First-principles data

Within rev-vdW-DF2, cyclo[CH2CH2CH2CHCH](ads) on Ni2Al3(10-11), Al-terminated is found to have a ΔZPVE on adsorption of -0.01 eV, a total net Bader charge summed over the adsorbate atoms of -1.38 e, a ΔΦ (after minus before adsorption) at one adsorbate per 1.21 nm² of 0.02 eV and a highest adsorbate normal-mode frequency (harmonic approximation) of 2975 cm^-1. single-atom Cl adsorbate on the Rh(100) facet was studied in rev-vdW-DF2, where its ΔZPVE on adsorption equals 0.03 eV, its total net Bader charge summed over the adsorbate atoms equals -0.39 e, its ΔΦ (after minus before adsorption) at one adsorbate per 1.16 nm² equals -0.06 eV and its highest adsorbate normal-mode frequency (harmonic approximation) equals 198 cm^-1. Within rev-vdW-DF2, SiI3OC(CH3)(CHC(CH3)(O)) adsorbed on Ni/Si-terminated NiSi(010) (axes b < a < c) (remark: a lower, chelated state may have been missed) is found to have a ΔZPVE on adsorption of -0.05 eV, a total net Bader charge summed over the adsorbate atoms of -2.17 e, a ΔΦ (after minus before adsorption) at one adsorbate per 1.73 nm² of -0.43 eV and a highest adsorbate normal-mode frequency (harmonic approximation) of 3052 cm^-1. Within rev-vdW-DF2, CoF2 adsorbed on the Co/Si-terminated CoSi2(110) surface (remark: some starts fell apart, so it may be short-lived) is found to have a ΔZPVE on adsorption of 0.03 eV, a total net Bader charge summed over the adsorbate atoms of -0.92 e, a ΔΦ (after minus before adsorption) at one adsorbate per 1.21 nm² of 0.37 eV and a highest adsorbate normal-mode frequency (harmonic approximation) of 526 cm^-1. CH3CHNCH3 adsorbed on Al/Cu-terminated θ-CuAl2(101) was studied in rev-vdW-DF2, where its ΔZPVE on adsorption equals 0.05 eV, its total net Bader charge summed over the adsorbate atoms equals -1.35 e, its ΔΦ (after minus before adsorption) at one adsorbate per 1.41 nm² equals -0.27 eV and its highest adsorbate normal-mode frequency (harmonic approximation) equals 2988 cm^-1. Within rev-vdW-DF2, Ni(dmap)2 adsorbed on Al-terminated NiAl(100) (dmap: 1-dimethylamino-2-propoxide) (remark: a bond is so stretched that an adsorbate may be little more than its pieces) is found to have a ΔZPVE on adsorption of -0.01 eV, a total net Bader charge summed over the adsorbate atoms of -2.88 e, a ΔΦ (after minus before adsorption) at one adsorbate per 1.49 nm² of -1.52 eV and a highest adsorbate normal-mode frequency (harmonic approximation) of 3093 cm^-1. Ru(acac)2(CO)2 adsorbed on Al/Ru-terminated RuAl(110) (acac: acetylacetonate) was studied in rev-vdW-DF2, where its ΔZPVE on adsorption equals -0.13 eV, its total net Bader charge summed over the adsorbate atoms equals -2.19 e, its ΔΦ (after minus before adsorption) at one adsorbate per 1.77 nm² equals -0.82 eV and its highest adsorbate normal-mode frequency (harmonic approximation) equals 3113 cm^-1. Pt(111) with adsorbed CH3C(CH2)OH was studied in rev-vdW-DF2, where its ΔZPVE on adsorption equals 0.02 eV, its total net Bader charge summed over the adsorbate atoms equals 0.16 e, its ΔΦ (after minus before adsorption) at one adsorbate per 1.29 nm² equals -0.51 eV and its highest adsorbate normal-mode frequency (harmonic approximation) equals 3371 cm^-1. Al(acac)Cl2 adsorbed on Al/Cu-terminated η2-CuAl(001) (axes b < c < a) (acac: acetylacetonate) was studied in rev-vdW-DF2, where its ΔZPVE on adsorption equals -0.03 eV, its total net Bader charge summed over the adsorbate atoms equals -1.97 e, its ΔΦ (after minus before adsorption) at one adsorbate per 1.48 nm² equals 0.40 eV and its highest adsorbate normal-mode frequency (harmonic approximation) equals 3066 cm^-1. Al(CH3CH(CH2)CH3)2(CH3) adsorbed on Al-terminated D023-ZrAl3(110) was studied in rev-vdW-DF2 (remark: some starts fell apart, so it may be short-lived), where its ΔZPVE on adsorption equals 0.01 eV, its total net Bader charge summed over the adsorbate atoms equals -1.02 e, its ΔΦ (after minus before adsorption) at one adsorbate per 2.45 nm² equals -0.29 eV and its highest adsorbate normal-mode frequency (harmonic approximation) equals 3019 cm^-1. the Si-terminated HfSi(210) slab (bulk axes b < c < a) with adsorbed cyclic CH(SiH3)CHCHCHCH was studied in rev-vdW-DF2, where its ΔZPVE on adsorption equals -0.01 eV, its total net Bader charge summed over the adsorbate atoms equals -0.70 e, its ΔΦ (after minus before adsorption) at one adsorbate per 1.07 nm² equals -0.24 eV and its highest adsorbate normal-mode frequency (harmonic approximation) equals 3135 cm^-1.